{"formula": "the aqueous cleavage of the In-P bond of InCl2(H2O)-PH2 (a cluster model of InP) by OH⁻", "case": "3 further explicit waters, etchant at 1 mol/L, hydrolysis", "xc": "PBE0-D3(BJ)/SMD//B3LYP-D4", "remark": "this method missed its lab check; includes the metal's uptake of water; the metal may hold too few waters", "relative Gibbs energy of the post-reaction complex (25 °C, separated reactants as zero) [kJ/mol]": 1.1}
{"formula": "Ni on Si's site near the interface of pseudomorphic Si0.75Ge0.25 on Si(001)", "case": "2.1 Å into the Si0.75Ge0.25 from interface 1, at a site bonded to 4 Si", "xc": "hybrid DFT (HSE06)", "remark": "one site in one model; one charge is only metastable", "vertical transition level relative to the valence band maximum of Si₀.₇₅Ge₀.₂₅, q = +1 → 0 [eV]": -0.08, "Franck-Condon relaxation energy in charge state 0 after the vertical transition from +1 [eV]": 0.10, "ΔQ = (Σ mi ΔR_i²)^½ between charge states +1 and 0 [amu^½ Å]": 1.7}
{"formula": "MgO", "sg": "Fm3̄m", "case": "hydrogen-nitrogen pair (Hᵢ–N_O), charge +1, Cs but nearly C3v symmetry, local vibrational mode: the 3rd highest of 3, a bend or wag of H across its bond to N", "xc": "DFT (r2SCAN)", "wave number within the harmonic approximation [cm-1]": 977, "harmonic vibrational frequency of the deuterated defect (H → D) [cm-1]": 724}
{"formula": "CHCCCHCHO(ads) → CHCCCHCO(ads) + H(ads) on the Rh(100) surface", "xc": "rev-vdW-DF2", "remark": "not checked against measurements", "reaction energy at infinite separation of the adsorbed species [eV]": -0.41}
{"formula": "H_i in a-In-Ga-Sn-O (In:Ga:Sn = 1:1:1)", "xc": "DD-PBE0", "remark": "a learned potential made the glass; not checked against measurements; some of its traps are shallow in r2SCAN, and may ionise in a larger cell", "standard deviation of the ε(+1/-1) transition level across defect sites [eV]": 0.24, "standard deviation among sites of the charge-state transition level (+1/-1), after any energetically downhill hop in either charge state [eV]": 0.25}
{"formula": "clean aluminum (111) surface", "case": "reaction C5H5* → C5H4* + H* (ligand's decomposition on a metal; following CpH → C5H5* + H), 1.10 nm² slab cell", "xc": "rev-vdW-DF2//r2SCAN+rVV10", "remark": "not checked against measurements", "ΔrE [eV]": 0.88, "ΔE to the best-site product found [eV]": 0.81}
{"formula": "reaction CoCp2* → Co(cyclo[CCHCHCHCH])(Cp)* + H* on Co/Si-terminated CoSi(100) precovered with 5.1 CH3 per nm²", "case": "simulation cell of 1.56 nm² in the surface plane", "xc": "RPBE//rev-vdW-DF2", "coverage-induced shift of the transition-state energy from its clean-surface value, both relative to the gas phase [eV]": 0.89}
{"formula": "the gas-phase dissociation WCl5(NHtBu)⁺ → WCl5⁺ + NHtBu", "xc": "ωB97M-V//ωB97X-D3(BJ)", "remark": "not checked against measurements; the ion is at best metastable", "0 K dissociation energy [eV]": 2.00}